DFT results

At the DFT-HSE06 level, a thin film exposing the (001) face of LaPdIn2 (~11 Å thick, outermost In replaced by Cd) shows a theoretical energy gap of 0.0 eV.
According to DFT-HSE06, the (010) surface of Y2RhSi2 [C2/m] (6.3 Å film) (remark: doubtful: it includes the strain energy of another functional's geometry) has a surface formation energy of 1.8 J m⁻².
According to TASK, Zn substituting for Tl in Ra2TlTaO6 [Fm-3m] (1 in 4) has a total magnetization of the cell of 1 Bohr magnetons and a largest local magnetic moment (spin contribution) of 0.097 Bohr magnetons.
At the DFT (LDA) level, Hg2Ge2P3As [C2] shows an atomic volume of 23 A^3/atom.
According to DFT-PBEsol, MoAlCu4 [C2] has an atomic volume of 13 A^3/atom.
According to r²SCAN+D3(BJ), a P_{Se} center (site 1 of 7) in Hf4SnS3Se7 [P3m1] (4.76% P doping) has a cell parameter a of 3.723 Å, a length of lattice vector c of 30.30 Å, an average distance from the dopant site to its 3 nearest neighbors of 2.537 Å and a relative change in volume per atom of -1.153 %.
At the r²SCAN+rVV10 level, a Ni_{Nb} center in B-Nb2O5 [C2/c] (site fraction 1/8) (remark: doubtful) shows a theoretical maximum bandgap in the neighbourhood of the Fermi energy of 1.156 eV. Experiment gives undoped Nb2O5 (amorphous) a band gap of 3.4 eV.
According to PBEsol+D3(BJ), a sheet of ε-InSe [P-6m2] (3 layers) has a valence band maximum below the vacuum level of 5.5 eV.
At the PET-MAD-S 1.6 (machine-learned potential) level, the (001) facet of SrGeSe3 [C2/m] (14.1 Å slab) shows a surface formation energy of 0.2 J m⁻².
At the DFT-HSE06 level, a V_{O}^× center (next to 1 Ta) in La6TaO12 [R-3] (relative to the pure elements, supercell of 38 atoms) (remark: doubtful: it includes the strain energy of another functional's geometry) shows a defect formation enthalpy ΔHf of -1.9 eV.
At the AM05 level, a Li_{Si} center (site 2 of 2) in Pd2Si [P31m] (site fraction 1/9) shows a N(E) within ~0.4 eV of EF of 0.321 states/eV per atom.
At the vdW-DF2 level, the (001) facet of Y2NiAl4Si2 [I4/mmm] (9.5 Å slab) shows a N(E) within ~0.2 eV of EF of 0.745 states/eV per atom.
At the DFT-PBEsol level, BaBiSbB2O7 [R3] shows a me* of 0.60 m0.
According to GAM, the (11-20) facet of SrMgZn2Ge2 [P-3m1] (6.4 Å slab) has a work function Φ of 3.8 eV.
According to PET-OMat-S (machine-learned potential), the (100) facet of CaFeNiSi2 [I-4m2] (5.8 Å slab) has a surface formation energy of 1.6 J m⁻².
According to DFT (LDA), Zr12AlGaO2 [R-3] (remark: doubtful: it includes the strain energy of another functional's geometry) has an enthalpy of mixing ΔH_mix from the R-3 end members Zr6AlO and Zr6GaO of 0.455 meV atom⁻¹.